Computed values

Crystal	Symmetry	Theory	Remark	min. optical phonon freq. at Γ (imag. as negative) [cm-1]
trigonal AgInSe$_2$ (silver indium selenide)	P3m1	GGA-PBEsol	-	24.86
orthorhombic GaIn$_2$PAs$_2$	Imm2	MACE-MPA-0 (machine-learned potential)	-	59.96
rhombohedral Nb$_3$V$_4$	R$\bar{3}$m	MACE-MPA-0 (machine-learned potential)	doubtful: it relaxed to a cell whose proportions differ from the given one's by over 8%	129.6
trigonal Sn$_2$Au$_2$YCa	P$\bar{3}$m1	PET-MAD-S 1.6 (machine-learned potential)	-	-65.16
trigonal CdLi$_2$STe	P3m1	GGA-PBEsol	-	81.97
trigonal Ca$_2$SbI	P3m1	LDA	-	55.20
monoclinic Mo$_2$W$_6$V$_3$	C2/m	PET-OMat-S (machine-learned potential)	-	59.53
tetragonal Ni$_2$NbZrSi$_4$	P4mm	PET-OMat-S (machine-learned potential)	-	139.6
trigonal PtRu$_7$W$_2$	P3m1	SevenNet-0 (machine-learned potential)	-	21.67
hexagonal FeY$_8$	P$\bar{6}$2m	SevenNet-l3i5 (machine-learned potential)	-	31.42
orthorhombic SiH$_3$Br (bromosilane)	Cmc2$_1$	rVV10	-	45.21
monoclinic AlSc$_4$SeS$_2$	P2/m	SevenNet-l3i5 (machine-learned potential)	-	91.82